We ran r2SCAN-D4/SMD//B3LYP-D4 on the Si–H bond-breaking reaction of the model silicon cluster Si(SiH3)3-H with HF2⁻ in water (cluster-continuum, 1 added explicit waters, etchant at 1 M, addition–elimination via an adduct) (remark: this method missed its lab check; rough, as its top isn't a saddle; with so few waters the barrier may be far off) and found that its ΔG‡(25 °C, largest rise from reactants or any earlier minimum) is 88.4 kJ/mol and its common logarithm of the transition-state theory (TST) rate per bond per second in 1 molar etchant at 25 °C is -2.7.

When an F atom (bonded to Si of the surface) of reacted hexafluorobutadiene (split into C4F5 (on Ni and Si) and F (on Si)) on bare NiSi(010), in the setting Pnma, whose b is the shortest axis (coverage 0.89 per nm²) is calculated with RPBE ΔSCF on r2SCAN+rVV10 geometries (remark: not checked against measurements; the thin slab distorts; the surface is metastable, as it has a lower form; other products may be lower), the ΔE_B(F 1s) + Φ(adsorbate-free surface), relative to gaseous C4F6 F bonded to C at 1.35 Å is -4.07 eV.

When gaseous Ru(CO)4(py) (name: tetracarbonyl(pyridine)ruthenium) is calculated with ωB97M-V without VV10//ωB97X-D3(BJ), the dipole moment is 6.82 D.

We ran binary-encounter-Bethe (BEB) theory on Hartree-Fock orbitals with an ωB97M-V threshold on gaseous VOCl (name: chlorooxovanadium) (remark: not checked against measurements) and found that its Maxwellian-averaged ionization rate coefficient at an electron temperature of 2 eV is 1.8e-16 m³/s and its Maxwellian-averaged ionization rate coefficient at an electron temperature of 3 eV is 1.6e-15 m³/s.

We ran PBEsol on r2SCAN geometries on vacancy-mediated cobalt diffusion in rhodium monosilicide (space group #62) (Rh sublattice, paired with V_Rh, lattice parameters b < a < c) (remark: the same calculation in r2SCAN missed its lab check; an upper bound) and found that its Q at fixed vacancy concentration is 2.94 eV.

We ran HSE06-D3(BJ) on r2SCAN+rVV10 geometries on one P atom on free-standing 1H-MoS2 monolayer doped with one O on an upper-face S site (remark: r2SCAN+rVV10 missed the one such barrier measured; bonds of the sheet break open; partly strain, at r2SCAN+rVV10's lattice constant) and found that its transition-state energy for permeation relative to the free atom is 2.06 eV and its energy at the highest point of the path through the sheet, relative to an adatom on the pristine sheet is 2.94 eV.

When the H-elimination step cyclo[CH2CH2CH2CH2CH]* → cyclo[CH2CH2CH2CHCH]* + H* on an Pt(111) slab is calculated with harmonic transition-state theory on r2SCAN+rVV10//rev-vdW-DF2 (remark: the same calculation in rev-vdW-DF2 missed its lab check on barriers), the log10 of the forward rate constant in s⁻¹ at 200 °C is 9.2, the log10 of the forward rate constant in s⁻¹ at 300 °C is 9.8, the log10 of the forward rate constant in s⁻¹ at 400 °C is 10.3 and the log10 of the backward rate constant in site⁻¹ s⁻¹ at 300 °C and unit coverages is 4.2.

We ran r2SCAN-D4/SMD//B3LYP-D4 on cleavage of the B–N bond between B(NH2)2 and NHB(NH2)2 by F⁻ (aq), cluster model of BN (3 additional explicit water molecules, 1 M etchant, associative mechanism) (remark: this method missed its lab check) and found that its complexation free energy at 25 °C (reactant complex minus separated reactants) is 26.9 kJ/mol, its ΔG‡(TS1) vs. separated reactants (B–F formation, 25 °C) is 93.2 kJ/mol, its free energy of intermediate 1 (adduct) at 25 °C with respect to the separated reactants is 73.0 kJ/mol, its free energy of the hydrogen-transfer transition state TS2 with respect to the isolated reactants at 25 °C is 87.6 kJ/mol, its Gibbs free energy change from the separated reactants to the second intermediate, an adduct, at 25 °C is 91.7 kJ/mol and its free energy at 25 °C of the third activated complex (cleavage of the B-N bond) with the separated reactants taken as zero is 110.0 kJ/mol.

When La on Hf's site next to Ta on Hf's site in HfZrO4 (space group Pc) (polar orthorhombic phase, Hf and Zr in alternate (001) planes, charge +1, spin 1/2, about C1 symmetry, nucleus: Zr with 7 O at 2.03 to 2.29 Å, 4.03 Å from the atom with the most spin) is calculated with DD-PBE0 on HSE06 geometries (remark: a lower, rearranged state exists), the ⁹¹Zr nuclear quadrupole coupling constant (NQCC) is 24.3 MHz and the site spin magnetisation (Voronoi-cell integration) is 0.008 electrons.

We ran rev-vdW-DF2 on an antiparallel vdW heterojunction of 1L SnS2 on 1L HfS2 during interlayer slip from AbC-AcB to AbC-BaC (atomic planes listed from the bottom, A/B/C for anions, layers strained to share one in-plane unit cell) (remark: not checked against measurements) and found that its peak interlayer shear stress out of AbC AcB stacking is 375 MPa.

When the etch step (*NH)2(*O)SiF + HF(g) + NH3(g) → (*NH)(*O)SiF2···*NH2 + NH3(g) (HF adding across the Si-N back bond, with NH3 as the proton's relay; NH in place of two of the site's O neighbours) on α-cristobalite SiO2(101) with 4.9 single silanols per nm² (1.63 nm² cell) is calculated with ωB97M-V//r2SCAN+rVV10 with a CCSD(T) cluster correction (remark: not checked against measurements), the energy of reaction between the separated reactants and the separated products is -0.45 eV, the energy change from the separated reactants to the products as adsorbed, desorption not included is -0.86 eV and the desorption energy of the volatile product is 0.41 eV.

When intact adsorbed pyridine on hydroxylated wurtzite ZnO(0001) (5.6 bridging OH/nm²) (0.92 nm⁻² coverage) is calculated with r2SCAN on r2SCAN+rVV10 geometries (remark: the slab has an unscreened polarization field; a bond of the surface opens), the adsorption-induced vacuum level shift ΔE_vac (relative to the surface without adsorbate) is -0.15 eV.

We ran rev-vdW-DF2 on cyclo-CCCHCHCCHCHCH adsorbed on Rh(100) and found that its shortest C–Rh bond length between adsorbate and surface is 2.01 angstrom and its r_max(C–C), adsorbate-internal bonds is 1.47 angstrom.

When the reaction SiH2(g) → SiH2* (addition to dangling bonds; the Si atom bridges the two sites) at the two atoms of one dimer (bare Si and bare Si) on otherwise H-covered 3C-SiC(001)-2×1 (1.52 nm² cell) is calculated with RPBE//r2SCAN+rVV10 (remark: not checked against measurements; a structure isn't fully relaxed; other bonds change too; the product isn't quite the equation's), the energy change on going from the separated reactants to the product is -3.26 eV.

We ran HSE06 on Si on Ge's site next to a vacancy of Ge in rutile GeO2 (space group P42/mnm) (charge -3, spin 1/2, about C1 symmetry, nucleus: Ge with 6 O at 1.74 to 1.95 Å, 1.93 Å from the atom with the most spin) (remark: the isotropic part lacks core polarization) and found that its germanium-73 hyperfine tensor eigenvalue closest to zero is 8.95 MHz, its ⁷³Ge A-tensor principal component (second largest in magnitude) is 8.98 MHz and its largest-magnitude principal value of the ⁷³Ge hyperfine tensor is 9.76 MHz.

We ran RPBE on r2SCAN geometries on an Bi atom inserted into amorphous Ir45Ta55 (initial guess: largest voids, structure relaxed, mean across sites) (remark: not checked against measurements; a learned potential made the glass) and found that its solution energy relative to bulk Bi is 2.31 eV and its insertion energy at the transition state of the easiest hop, with respect to bulk Bi is 3.87 eV.